Simulation summary

[transition-state theory on rev-vdW-DF2//r²SCAN+rVV10 (no better than guessing on published processes)] bare Ru(0001) versus amorphous SiO2 with 4.1 OH per nm², initial uptake of (2,4-dimethylpentadienyl)(ethylcyclopentadienyl)ruthenium after the inhibitor butylphosphonic acid (100 Pa; a layer with a one-molecule gap in each cell wherever it stays), precursor at 10 Pa (remark: this method missed its lab check on sticking probabilities; first steps on ideal surfaces, not a film's selectivity; one patch of a glass that a learned potential made; the slab has a lower form; this approach missed its lab check on selectivity; uptake on Ru(0001) is rough; uptake on SiO2 is rough): log10 of the relative uptake rate on Ru(0001) versus SiO₂ at 150 °C = -29.1, log10 of the relative uptake rate on Ru(0001) versus SiO₂ at 250 °C = -23.9